At the r2SCAN+rVV10 level, the reaction O-H* + Hf(MeCp)2Me(OMe) → O-Hf(MeCp)2(OMe)* + CH4 (Hf(MeCp)2Me(OMe) = methoxo(methyl)bis(methylcyclopentadienyl)hafnium) at a full inhibitor layer of acetic acid (bound by AcOH + OH* → C2H3O2* + H2O; 3.4 per nm²) on a-SiO$_2$ slab with 4.1 surface OH per nm² (1.45 nm² cell) (remark: one patch of a glass that a learned potential made; the slab has a lower form) shows a H–C distance of the forming or breaking bond in the activated complex of 1.42 Å, a Hf–O distance of the forming or breaking bond in the activated complex of 3.49 Å, an O–H distance of the forming or breaking bond in the activated complex of 1.24 Å and a Hf–C distance of the forming or breaking bond in the activated complex of 2.51 Å. According to r2SCAN+rVV10, the reaction N-H* + Ru(EtCp)2 → N-Ru(EtCp)* + EtCpH (Ru(EtCp)2 = bis(ethylcyclopentadienyl)ruthenium) at a full inhibitor layer of methanesulfonic acid (bound by MeSO3H + NH2* → CH3SO3* + NH3; 3.4 per nm²) on amorphous Si3N4 with 4.3 NH2 and 4.3 NH per nm² (1.16 nm² cell) (remark: one patch of a glass that a learned potential made; the slab has a lower form) has a H–C distance of the forming or breaking bond in the activated complex of 1.39 Å, a Ru–N distance of the forming or breaking bond in the activated complex of 2.35 Å, a N–H distance of the forming or breaking bond in the activated complex of 1.37 Å, a transition-state Ru···C separation, minimum of 5 reacting pairs of 2.47 Å and a transition-state Ru···C separation, maximum of 5 reacting pairs of 4.01 Å. According to r2SCAN+rVV10, the reaction O-H* + Ru(EtCp)2 → O-Ru(EtCp)* + EtCpH (Ru(EtCp)2 = bis(ethylcyclopentadienyl)ruthenium) at a full inhibitor layer of acetylacetone (enol) (bound by Hacac + OH* → C5H7O2* + H2O; 3.3 per nm²) on a-HfO$_2$ slab with 6.7 surface OH per nm² (1.19 nm² cell) (remark: a surface atom is drawn up, over an unknown barrier; an unconfirmed saddle; one patch of a glass that a learned potential made) has a H–C distance of the forming or breaking bond in the activated complex of 1.31 Å, a Ru–O distance of the forming or breaking bond in the activated complex of 2.06 Å, an O–H distance of the forming or breaking bond in the activated complex of 1.33 Å, a transition-state Ru···C separation, minimum of 5 reacting pairs of 2.20 Å and a transition-state Ru···C separation, maximum of 5 reacting pairs of 3.26 Å.